Calculated properties

When As_Co in CoAl(110) (Al/Co-terminated, site depth 2.1 Å) is calculated with rev-vdW-DF2 (remark: this method missed its lab check on pure metals; metastable, as a structure with a displaced host atom lies over 1 eV lower), the E_f(As_Co) vs. AsH3(g) − 3/2 H2(g) and FM solid Co is 1.06 eV and the solute segregation energy (zero at the corresponding site 4.1 Å deep, negative where this site is more stable) is -1.16 eV.

We ran RPBE//rev-vdW-DF2 on the reaction MoO2F2* + AlH2* → AlH2F* + MoO2F* on Mo(110) (remark: a lower path, on which other bonds change too, may exist) and found that its ETS − EIS, with the reactants adsorbed separately as the initial state is 0.69 eV.

When the gas-phase reaction Rh(MeCp)(CO)2 → Rh(MeCp)(CO) + CO is calculated with ωB97M(2)//PBE0-D3(BJ) (remark: not checked against measurements; a ground state's spin is unsure), the enthalpy of bond dissociation at 298 K is 231.1 kJ mol⁻¹.

When the gas-phase dissociative electron attachment e⁻ + Ti(OiPr)4 → Ti(OiPr)3 + OiPr⁻ is calculated with PBE0-D3(BJ)//ωB97X-D3(BJ) (remark: not checked against measurements), the thermochemical threshold at 0 K is 2.37 eV.

When C2F3Cl⁻(g) → CFCl(g) + CF2⁻(g) (parent molecule: chlorotrifluoroethylene) is calculated with ωB97M-V//ωB97X-D3(BJ) (remark: not checked against measurements), the dissociation energy (T = 0 K) is 3.48 eV.

We ran RPBE on Cl substituting for Cu at the coincidence interface of Al-terminated θ-CuAl2(001) with Ti(0001) (solute coverage 1 atom per 1.08 nm², 3:15 coincidence cell, 15° rotation, Ti strained 0.1% and -3.6%) (remark: the same calculation in r2SCAN missed its lab check; an idealized interface, with no sites tried inside the Ti; the partner has distorted; the interface was relaxed in a higher electronic state; the conductor would break within itself first) and found that its Rice-Wang ΔW_sep per solute, solute retained on the cleaved Ti surface (< 0 embrittling) is -2.35 eV.

We ran r2SCAN+rVV10 on atomic Cl adsorbed on α-cristobalite SiO2(101) with 4.9 Si-H per nm² (θ = 0.61 nm⁻²) (remark: at best metastable, as a reacted form is lower in r2SCAN+rVV10) and found that its surface distortion energy is 0.48 eV, its interaction energy between the deformed adsorbate and the deformed surface is -1.09 eV, its nonlocal correlation contribution to the adsorption energy (dispersion) is -0.08 eV, its adsorption ΔZPE is 0.02 eV and its harmonic wavenumber of the highest-frequency adsorbate mode is 150 cm⁻¹.

We ran r2SCAN+rVV10 with PBEsol's Born charges and ε∞ on Mg-substituted rutile TiO2 (8-f.u. supercell, 1 Mg_Ti, 1 oxygen vacancy) (most stable candidate in the search, 0% biaxially strained (110) layer with Cm symmetry, rutile prototype axes with b ≥ a, monodomain at 0 K with no strain relaxation) (remark: this method missed its lab check; for one orientation of the dopants; the cell is polar, so this may be a frozen ferroelectric's response; r2SCAN+rVV10 missed a lab check of how strain shifts anatase's soft mode; undoped rutile TiO2 comes out much too soft) and found that its polarisation response to a 1 MV/cm field normal to the film, in the more polarisable sense is 7.64 μC/cm² and its stored energy density U (E = 1 MV/cm, out of plane, softer polarity) is 4.12 J/cm³.

We ran ωB97M-V/SMD//B3LYP-D4 on the first transition state in the aqueous cleavage of the Si-Si bond of SiH-Si across the dimer of a nine-atom cage cut from Si(100) and capped with H (a cluster model of silicon) by OH⁻ (3 further explicit waters, etchant at 1 mol/L, associative path; at this point: Si-O forms) and found that its Wiberg bond index of the Si–Si bond to the leaving group is 0.96, its IAO charge on the central Si atom is 0.21 e, its intrinsic atomic orbital (IAO) charge of the departing silicon is 0.05 e and its WBI of the forming Si–O bond is 0.15.

We ran LAK on r2SCAN geometries on a Ga atom (bonded to 4 O; 3.60 Å from the defect) at an O vacancy (charge 0; the missing O was bonded to 2 In, 1 Ga and 1 Zn; nearest metals Zn at 1.5 Å, In at 1.9 Å, Ga at 2.1 Å, In at 3.0 Å and Ga at 3.6 Å) in amorphous InGaZnO4 (cooled at 3 K/ps) (remark: such values missed their lab check; a learned potential made the glass; includes a lasting rearrangement of the glass) and found that its C_Q (e²qQ/h) of ⁷¹Ga is 19.4 MHz.

When atomic N adsorbed on TiN(111), with a full layer of O in the places of the next N, and H on one O in three (θ = 1.08 nm⁻²) is calculated with RPBE (remark: an idealized termination; a bond of the surface opens), the shortest N(adsorbate)-Ti(surface) bond length is 1.86 Å.

We ran transition-state theory on HSE06-D3(BJ)//r2SCAN+rVV10 on the reaction Si2H6(g) → Si2H5* + H* (dissociative adsorption) at the two atoms of one dimer (bare Ge and bare Ge) on clean, 2×1-reconstructed three-layer Ge film on Si(001) (2.36 nm² surface cell) (remark: r2SCAN+rVV10 missed its lab check on barriers) and found that its log10[k(800 °C)/s⁻¹], starting from the adsorbed state is 9.3 and its log10[k(1000 °C)/s⁻¹], starting from the adsorbed state is 9.8.

When the gas-phase ion-pair formation e⁻ + HfCpCl → HfCl⁺ + Cp⁻ + e⁻ is calculated with CCSD(T)//ωB97X-D3(BJ) (remark: not checked against measurements; a ground state's spin is unsure), the thermochemical threshold at 0 K is 9.84 eV.

We ran transition-state theory on r2SCAN+rVV10 on the reaction O-H* + MoOF4 → O-MoOF3* + HF on amorphous HfO2 with 6.7 OH per nm² (1.19 nm² cell, gas at 10 Pa) (remark: this method missed its lab check on sticking probabilities; includes a rearrangement of the surface; one patch of a glass that a learned potential made; the adsorbed molecule has a nearly broken bond; the products lie above the transition state; the saddle covers only part of the step) and found that its log10 of the net turnover frequency in s⁻¹ at 150 °C, neglecting competing reactions is -2.0, its log10 of the net turnover frequency in s⁻¹ at 250 °C, neglecting competing reactions is 1.7, its log10 of the net turnover frequency in s⁻¹ at 350 °C, neglecting competing reactions is 3.9 and its log10 of the net turnover frequency in s⁻¹ at 450 °C, neglecting competing reactions is 4.1.

We ran RPBE//rev-vdW-DF2 on adsorbed CH3O on Co(0001) (remark: the same calculation in rev-vdW-DF2 missed its lab check) and found that its formation energy taking CH4(g), H2O(g) and H2(g) as reference states is 1.16 eV.

When CH2CHCH on Al/Ni-terminated NiAl(110) with 6.4 preadsorbed Al(CH3) per nm² (surface cell area 0.94 nm²) is calculated with rev-vdW-DF2 (remark: this method missed its lab check on clean surfaces; the layer rearranges into a higher form than its reference, and a lower one may exist; an adsorbed state may be short-lived), the formation energy ΔEf with respect to gaseous CH4 and H2 is 4.62 eV and the change in adsorption energy relative to the clean surface (positive = weaker binding) is 1.24 eV.